Calculated properties

r2SCAN+rVV10 with HSE06 band edges gives F-43m ZnTe(110) on P42/nmc ZrO2(100) a valence offset (film less substrate) of 2.94 eV and a conduction offset (film less substrate) of -0.715 eV. r2SCAN+rVV10 predicts that tetragonal Nb<sub>3</sub>B<sub>2</sub>(110)/face-centered cubic Pt(111) has a work of separation of 5.50 J/m², a shortest distance across of 2.48 Å and a contact potential of -1.03 eV.